First-principles data

Compound & Symmetry & Case & Functional & Remark & Result \\
\hline
ZnTe & F-43m & Cu on Zn's site & HSE06 hybrid DFT & this charge state isn't settled & Cu–Te nearest-neighbour bond length for charge +1 2.55 Å; Δr(Cu) from the lattice site, q = +1 0.01 Å \\
rhombohedral Bi2Te3 & R-3m & Cu on Bi's site & HSE06 hybrid DFT & - & Cu–Te nearest-neighbour bond length for charge -2 2.54 Å; Δr(Cu) from the lattice site, q = -2 1.26 Å \\
2H-MoTe2 & P63/mmc & interstitial Cu & HSE06 hybrid DFT & - & Cu–Te nearest-neighbour bond length for charge 0 2.48 Å \\
tellurantimony (antimony tritelluride) & - & Cu atom occupying a Sb lattice site & HSE06 hybrid DFT & - & Cu–Te nearest-neighbour bond length for charge -2 2.54 Å; Δr(Cu) from the lattice site, q = -2 1.13 Å \\